[r²SCAN+rVV10] CuMg3SbF5 [P21]: V/N = 13 A^3/atom